Within r2SCAN meta-GGA, arsenic vacancy (V_As) in the vicinity of the Al2O3/In0.5Ga0.5As(110) interface (In0.5Ga0.5As side of interface 1 (upper (110) face, against Al2O3), 5.0 Å deep, coordinated by 2 Ga + 2 In) (remark: one site in one model; shallow levels aren't counted; includes a wider rearrangement of the stack) is found to have a stable charge state across the In0.5Ga0.5As band gap of 1 e.